carbon in place of silicon close to where SiO2 meets the polar surfaces of the 4H polytype of SiC, 2.3 Å deep in a-SiO2 on C-face 4H-SiC (000-1), interface 2, 4 O neighbours
functional: HSE06
remark: one site in one model; involves a charge that breaks a bond of the interface's own; this method missed its lab check
isotropic C-13 hyperfine coupling of the atom with the most spin (charge state -1): 103.8 MHz